1. GaGe2Sb in I-42d, #122, Cl_{i}: the study of a defect (r²SCAN+rVV10, against HSE06's band edges) ΔEf of the defect at midgap under optimal growth conditions for its formation 2.22 eV, formation energy of the interstitial with the Fermi level at midgap, referenced to the pure element 0.54 eV
2. IrY3O6 in R-3, #148, H_{i}: the study of a defect (r²SCAN, against HSE06's band edges) ΔEf of the defect at midgap under optimal growth conditions for its formation 2.08 eV